Computed values

Formula & Symmetry & Case & Method & Remark & Result \\
\hline
Mg$_{3}$MnO$_{4}$ & #47 & -0.8% biaxial strain in the (010) plane & r2SCAN & - & volume per atom 9.6 Å³ per atom \\
Cd$_{2}$Zn$_{2}$STe$_{3}$ & #160 & on the lattice of Mg2Zn2STe3 & PBEsol & doubtful: the gap is so narrow that the bands may be crossed or inverted & calculated energy band gap 0.07 eV \\
MoCoSi & #129 & - & PBEsol & - & density of electronic states g(E) within roughly 0.2 eV on either side of the Fermi level 0.678 states/eV per atom; G$_{VRH}$ 123.5 GPa; E$_{VRH}$ 319.3 GPa; ΔE (vs. Pnma phase) 83.74 meV per atom; Poisson's ratio (Voigt–Reuss–Hill average) 0.292; longitudinal sound velocity v$_{l}$ (polycrystalline) 7.182 km s⁻¹ \\
Ta$_{2}$AlC MAX phase & #194 & - & optB86b-vdW & - & volume per atom 14.3 Å³ per atom \\